DFT results

With PBEsol+D3(BJ), we obtain for GeSbSe3 (R-3) a formation energy from the elements of -0.23 eV atom⁻¹.